Simulation summary

formula & space group & system & theory & remark & calculated VBM–CBM gap [eV] & expt. \\
\hline
monoclinic Bi2O3 & - & (001) plane strained biaxially by +4.5% & DFT-HSE06 & - & 3.35 & unstrained Bi2O3 (α, monoclinic, P21/c): band gap = 2.8 eV \\
CoIn2Ni5 & #139 & - & HISS & doubtful: the cell isn't fully relaxed & 0.00 & - \\
Y5Sc3As2P6 & R-3m & - & DFT-HSE06 & - & 0.00 & - \\
CdLa2O6Pt & #148 & - & evGW@r2SCAN & doubtful: differences from other cells or methods may come from unequal k-meshes, smearings or other settings & 4.08 & - \\
MoOs3 & #59 & +1.5% (100) biaxial strain, out-of-plane dimension fixed & DFT-PBEsol & - & 0.00 & - \\
KMgBiF6 & P312 & at 3 GPa & SCAN0 & - & 6.64 & - \\
Ag3CoCu2 & #12 & 120° spiral spin structure & DFT-PBEsol & - & 0.00 & - \\
C8H8O2Te2 & #2 & - & HSE06+D3 & - & 1.19 & - \\
SSe5Sn2Zr & #156 & - & BEEF-vdW & - & 0.67 & - \\
Al2N4SnZn & #6 & Pm configuration, 62% heteroatomic pairs & GW (G₀W₀@HSE06) & - & 2.08 & - \\
RbSc2TlSe4 & P-6m2 & on the lattice of RbY2TlSe4 & HSE12s & - & 2.09 & - \\
LaYRu2CSi2 & Cm & - & DFT-HSE06 & - & 0.00 & - \\
Mg2Sc2Ti & I4/mmm & - & BLYP & - & 0.00 & - \\
O2Te & #113 & - & GW (G₀W₀@HSE06) & - & 4.68 & O2Te (α, P41212): optical gap = 3.75 eV \\
CuN3Pr2 & #71 & - & BEEF-vdW & - & 0.00 & - \\
ordered Ta0.5Nb0.5Ni2 & #164 & - & DFT-r2SCAN & - & 0.00 & - \\